Calculated properties

formula  case  theory  remark  peak cross-section of the O K-edge absorption (1st of 3 peaks) [Mb]  peak cross-section of the O K-edge absorption (2nd of 3 peaks) [Mb]  peak cross-section of the O K-edge absorption (3rd of 3 peaks) [Mb]
amorphous-phase InGaZnO$_{4}$  O atom (neighbours Ga at 1.89 Å (which has 4 O), Ga at 1.92 Å (4 O), In at 2.20 Å (5 O), Zn at 2.20 Å (5 O); 2.54 Å from the defect) at an O vacancy (charge +2; the missing O was bonded to 3 In and 1 Ga; nearest metals Ga at 2.2 Å, In at 2.2 Å, In at 2.3 Å, In at 2.6 Å and Ga at 3.4 Å), spectral broadening 1 eV, measured ZnO peak used as the energy calibration standard  r2SCAN with half a core hole  not checked against measurements; a learned potential made the glass  1.06  1.08  0.55